Simulation summary

Formula, Symmetry, Functional, Real part of the dielectric function at 633 nm, ε2 at 633 nm
Au4Ca2Ba3, #12, r²SCAN, -7.7, 6.8
Al2Ga2Zn, #72, r²SCAN, -33, 38
Cu3MgSi2, #71, r²SCAN, -3.5, 8.4
Ga3Mn2Ti3, #189, r²SCAN, -2.6, 22
AuCu2La8, #12, r²SCAN, -13, 24
InMg2, #189, r²SCAN, -32, 35
Ir2Hf2La, #139, r²SCAN, -0.30, 23
ZnAu12Cu3, #123, r²SCAN, -11, 4.5